- step AlH(CH3)2Cl* + Cu* -> Al(CH3)2Cl* + CuH* over Al/Cu-terminated η2-CuAl(001), axes b < c < a: rev-vdW-DF2 (remark: the saddle is only one stage's, and another may be higher; DFT didn't follow the whole path) transition-state Al–H bond length for the bond being broken 1.94 angstrom, H–Cu distance in the transition state, forming bond 1.68 angstrom, TS imaginary mode frequency with a frozen slab (absolute value) 362 1/cm, total net Bader charge of the adsorbed species in the TS geometry -1.18 e, ΔZPE‡ (forward) -0.06 eV
- H loss from AlH(CH3)2* to give Al(CH3)2* and H* on the Al-terminated (100) facet of RuAl already carrying 14.9 Al adatoms per nm², cell cross-section 1.07 nm^2: rev-vdW-DF2 (remark: the barrier may be too high, as the path starts above the reactants' lowest state; the layer is metastable) transition-state Al–H bond length for the bond being broken 2.48 angstrom, TS imaginary mode frequency with a frozen slab (absolute value) 125 1/cm, total net Bader charge of the adsorbed species in the TS geometry -0.43 e, ΔZPE‡ (forward) -0.05 eV